DFT results

- Ba2AuGeSi2 (Fmmm): r2SCAN volume 27 Å³ per atom